{"compound": "PbCu2CdSeS3", "space_group": "Cm, monoclinic", "system": "temperature: 300, mass of: Pb, mass: 118.7", "method": "Boltzmann equation in r2SCAN, with Pb's mass set to 118.7", "mean relative phonon linewidth at room temperature (BTE, r2SCAN, one element's mass changed) [%]": 2.57, "off-diagonal share of the phonon thermal conductivity at room temperature from r2SCAN Boltzmann transport with one atomic species assigned a different mass [%]": 2.55, "four-phonon contribution to the total scattering rate of heat-carrying phonons at room temperature with one element's mass modified (BTE, r2SCAN) [%]": 17.1, "mean free path Λ50 at which the normalized cumulative κ_lat reaches 0.5 (r²SCAN BTE, one element's mass modified, T = 300 K) [nm]": 93.7}
{"compound": "Cr4GeS8", "space_group": "F-43m, cubic", "system": "temperature: 300, mass of: Ge, mass: 28.1", "method": "Boltzmann equation in r2SCAN, with Ge's mass set to 28.1", "mean relative phonon linewidth at room temperature (BTE, r2SCAN, one element's mass changed) [%]": 0.59, "off-diagonal share of the phonon thermal conductivity at room temperature from r2SCAN Boltzmann transport with one atomic species assigned a different mass [%]": 1.33, "four-phonon contribution to the total scattering rate of heat-carrying phonons at room temperature with one element's mass modified (BTE, r2SCAN) [%]": 2.5, "mean free path Λ50 at which the normalized cumulative κ_lat reaches 0.5 (r²SCAN BTE, one element's mass modified, T = 300 K) [nm]": 145.6}
{"compound": "Y2SiTe", "space_group": "R-3m", "system": "temperature: 300, mass of: Si, mass: 73.0", "method": "Boltzmann equation in r2SCAN, with Si's mass set to 73", "mean relative phonon linewidth at room temperature (BTE, r2SCAN, one element's mass changed) [%]": 0.47, "off-diagonal share of the phonon thermal conductivity at room temperature from r2SCAN Boltzmann transport with one atomic species assigned a different mass [%]": 0.60, "four-phonon contribution to the total scattering rate of heat-carrying phonons at room temperature with one element's mass modified (BTE, r2SCAN) [%]": 12.2, "mean free path Λ50 at which the normalized cumulative κ_lat reaches 0.5 (r²SCAN BTE, one element's mass modified, T = 300 K) [nm]": 34.0}
{"compound": "SrMgCoN2", "space_group": "C2/m, monoclinic", "system": "temperature: 300, mass of: Mg, mass: 40.1", "method": "Boltzmann equation in r2SCAN, with Mg's mass set to 40.1", "mean relative phonon linewidth at room temperature (BTE, r2SCAN, one element's mass changed) [%]": 1.77, "off-diagonal share of the phonon thermal conductivity at room temperature from r2SCAN Boltzmann transport with one atomic species assigned a different mass [%]": 1.71, "four-phonon contribution to the total scattering rate of heat-carrying phonons at room temperature with one element's mass modified (BTE, r2SCAN) [%]": 4.9, "mean free path Λ50 at which the normalized cumulative κ_lat reaches 0.5 (r²SCAN BTE, one element's mass modified, T = 300 K) [nm]": 49.4}
{"compound": "Y3GaSe2", "space_group": "C2/m, monoclinic", "system": "temperature: 300, grain: 20, mass of: Se, mass: 27.0", "method": "Boltzmann equation in r2SCAN, with Se's mass set to 27", "mean relative phonon linewidth at room temperature (BTE, r2SCAN, one element's mass changed) [%]": 0.69, "four-phonon contribution to the total scattering rate of heat-carrying phonons at room temperature with one element's mass modified (BTE, r2SCAN) [%]": 5.7, "mean free path Λ50 at which the normalized cumulative κ_lat reaches 0.5 (r²SCAN BTE, one element's mass modified, T = 300 K) [nm]": 61.2}
{"compound": "Cu2HgGeSe2S2", "space_group": "C2, monoclinic", "system": "temperature: 300, mass of: Hg, mass: 112.4", "method": "Boltzmann equation in r2SCAN, with Hg's mass set to 112.4", "mean relative phonon linewidth at room temperature (BTE, r2SCAN, one element's mass changed) [%]": 3.93, "off-diagonal share of the phonon thermal conductivity at room temperature from r2SCAN Boltzmann transport with one atomic species assigned a different mass [%]": 5.55, "four-phonon contribution to the total scattering rate of heat-carrying phonons at room temperature with one element's mass modified (BTE, r2SCAN) [%]": 25.5, "mean free path Λ50 at which the normalized cumulative κ_lat reaches 0.5 (r²SCAN BTE, one element's mass modified, T = 300 K) [nm]": 69.9}
{"compound": "Cd3MnTe4", "space_group": "I-42m, tetragonal", "system": "temperature: 300, mass of: Mn, mass: 112.4", "method": "Boltzmann equation in r2SCAN, with Mn's mass set to 112.4", "mean relative phonon linewidth at room temperature (BTE, r2SCAN, one element's mass changed) [%]": 2.24, "off-diagonal share of the phonon thermal conductivity at room temperature from r2SCAN Boltzmann transport with one atomic species assigned a different mass [%]": 2.33, "four-phonon contribution to the total scattering rate of heat-carrying phonons at room temperature with one element's mass modified (BTE, r2SCAN) [%]": 28.8, "mean free path Λ50 at which the normalized cumulative κ_lat reaches 0.5 (r²SCAN BTE, one element's mass modified, T = 300 K) [nm]": 169.9}
{"compound": "Sc2GeS", "space_group": "I41/amd, tetragonal", "system": "temperature: 300, mass of: S, mass: 16.0", "method": "Boltzmann equation in r2SCAN, with S's mass set to 16", "mean relative phonon linewidth at room temperature (BTE, r2SCAN, one element's mass changed) [%]": 0.86, "off-diagonal share of the phonon thermal conductivity at room temperature from r2SCAN Boltzmann transport with one atomic species assigned a different mass [%]": 1.61, "four-phonon contribution to the total scattering rate of heat-carrying phonons at room temperature with one element's mass modified (BTE, r2SCAN) [%]": 6.0, "mean free path Λ50 at which the normalized cumulative κ_lat reaches 0.5 (r²SCAN BTE, one element's mass modified, T = 300 K) [nm]": 57.4}
{"compound": "Li2EuGeS4", "space_group": "I-42m, tetragonal", "system": "temperature: 300, mass of: S, mass: 79.0", "method": "Boltzmann equation in r2SCAN, with S's mass set to 79", "mean relative phonon linewidth at room temperature (BTE, r2SCAN, one element's mass changed) [%]": 1.82, "off-diagonal share of the phonon thermal conductivity at room temperature from r2SCAN Boltzmann transport with one atomic species assigned a different mass [%]": 4.24, "four-phonon contribution to the total scattering rate of heat-carrying phonons at room temperature with one element's mass modified (BTE, r2SCAN) [%]": 9.9, "mean free path Λ50 at which the normalized cumulative κ_lat reaches 0.5 (r²SCAN BTE, one element's mass modified, T = 300 K) [nm]": 17.5}
{"compound": "HgGaSbTe", "space_group": "R3m, rhombohedral", "system": "temperature: 300, mass of: Hg, mass: 112.4", "method": "Boltzmann equation in r2SCAN+rVV10, with Hg's mass set to 112.4", "mean relative phonon linewidth at room temperature (BTE, r2SCAN, one element's mass changed) [%]": 4.10, "off-diagonal share of the phonon thermal conductivity at room temperature from r2SCAN Boltzmann transport with one atomic species assigned a different mass [%]": 3.00, "four-phonon contribution to the total scattering rate of heat-carrying phonons at room temperature with one element's mass modified (BTE, r2SCAN) [%]": 33.0, "mean free path Λ50 at which the normalized cumulative κ_lat reaches 0.5 (r²SCAN BTE, one element's mass modified, T = 300 K) [nm]": 15.5}
{"compound": "NdGaTe2", "space_group": "R-3m", "system": "temperature: 300, mass of: Ga, mass: 2.0", "method": "Boltzmann equation in r2SCAN+rVV10, with Ga's mass set to 2", "mean relative phonon linewidth at room temperature (BTE, r2SCAN, one element's mass changed) [%]": 5.44, "off-diagonal share of the phonon thermal conductivity at room temperature from r2SCAN Boltzmann transport with one atomic species assigned a different mass [%]": 3.89, "four-phonon contribution to the total scattering rate of heat-carrying phonons at room temperature with one element's mass modified (BTE, r2SCAN) [%]": 10.6, "mean free path Λ50 at which the normalized cumulative κ_lat reaches 0.5 (r²SCAN BTE, one element's mass modified, T = 300 K) [nm]": 25.5}
{"compound": "BeZnGe2As4", "space_group": "I-42m, tetragonal", "system": "temperature: 300, mass of: As, mass: 45.8", "method": "Boltzmann equation in r2SCAN+rVV10, with As's mass set to 45.8", "mean relative phonon linewidth at room temperature (BTE, r2SCAN, one element's mass changed) [%]": 0.38, "off-diagonal share of the phonon thermal conductivity at room temperature from r2SCAN Boltzmann transport with one atomic species assigned a different mass [%]": 0.34, "four-phonon contribution to the total scattering rate of heat-carrying phonons at room temperature with one element's mass modified (BTE, r2SCAN) [%]": 8.3, "mean free path Λ50 at which the normalized cumulative κ_lat reaches 0.5 (r²SCAN BTE, one element's mass modified, T = 300 K) [nm]": 233.9}